DFT-PBEsol gives a Cr-on-Mn substitution in MnIr₂Co [#123] (1 in every 8 substituted) a DOS within ~0.4 eV of EF of 1.048 states/eV per atom, a near-EF spin polarization of 39.91 %, a total spin magnetic moment of the cell of 14.26 μ_B and a maximum local spin moment of 2.580 μ_B.